Calculated properties

r²SCAN+rVV10 run on BrF₃ (Cmc2₁, #36) finished: Br 4p orbital occupancy per atom = 3.3, occupied Br 4p band center relative to the valence band maximum = -4.36 eV, F 2p orbital occupancy per atom = 5.4, occupied F 2p band center relative to the valence band maximum = -3.91 eV
r2SCAN run on YCoGa₃ (Pnma, #62) finished: Y 4d orbital occupancy per atom = 2.1, occupied Y 4d band centre relative to E_F = -2.40 eV, Co 3d orbital occupancy per atom = 8.0, occupied Co 3d band centre relative to E_F = -1.71 eV, Ga 4s orbital occupancy per atom = 1.1, occupied Ga 4s band centre relative to E_F = -6.54 eV
r2SCAN run on YSc2Zn6 (P6/mmm) finished: Y 4d orbital occupancy per atom = 2.8, occupied Y 4d band centre relative to E_F = -2.11 eV, Sc 3d orbital occupancy per atom = 2.1, occupied Sc 3d band centre relative to E_F = -1.57 eV, Zn 3d orbital occupancy per atom = 9.9, occupied Zn 3d band centre relative to E_F = -7.32 eV
r²SCAN+rVV10 run on AuPCl₄ (P2₁/c, #14) finished: Au 5d orbital occupancy per atom = 9.5, occupied Au 5d band center relative to the valence band maximum = -3.50 eV, P 3p orbital occupancy per atom = 2.5, Cl 3p orbital occupancy per atom = 5.3, occupied Cl 3p band center relative to the valence band maximum = -3.77 eV